the gas-phase oxidative addition Ru(CH2CHCH2)2 + SiH2Cl2 → Ru(CH2CHCH2)2(SiH2Cl)Cl; ωB97X-D3(BJ) (remark: a species has a lower, rearranged form); q_Hirshfeld(Ru) in the product 0.36 e
gas-phase reaction of the precursor Ru(cod)(CO)2 with the co-reactant CH3OH, giving RuH(CH3O)(cod)(CO)2 by oxidative addition, cod: 1,5-cyclooctadiene; ωB97X-D3(BJ); q_Hirshfeld(Ru) in the product 0.33 e
gas-phase oxidative addition Ru(tmm)(CO)2 + H2S → RuH(tmm)(SH)(CO)2, tmm: trimethylenemethane; ωB97X-D3(BJ) (remark: a species has a lower, rearranged form; a species is a high-lying triplet, not what would really form); q_Hirshfeld(Ru) in the product 0.27 e